Calculated properties

Ca2ZnIn in Fm-3m by DFT-r2SCAN → Im ε_inter at ħω = 0.5 eV 51, Im ε_inter at ħω = 0.75 eV 17, Im ε_inter at ħω = 1 eV 10, Im ε_inter at ħω = 1.25 eV 8.7, Im ε_inter at ħω = 1.5 eV 12, Im ε_inter at ħω = 2 eV 12
ScMg16Al12 in I-43m by DFT-r2SCAN → Im ε_inter at ħω = 0.5 eV 130, Im ε_inter at ħω = 0.75 eV 80, Im ε_inter at ħω = 1 eV 68, Im ε_inter at ħω = 1.25 eV 72, Im ε_inter at ħω = 1.5 eV 62, Im ε_inter at ħω = 2 eV 27
YCuGa3 in I-4m2 by DFT-r2SCAN → Im ε_inter at ħω = 0.5 eV 40, Im ε_inter at ħω = 0.75 eV 24, Im ε_inter at ħω = 1 eV 26, Im ε_inter at ħω = 1.25 eV 27, Im ε_inter at ħω = 1.5 eV 28, Im ε_inter at ħω = 2 eV 21
Mg6AgAu in P-6m2 by DFT-r2SCAN → Im ε_inter at ħω = 3 eV 7.8, Im ε_inter at ħω = 5 eV 1.6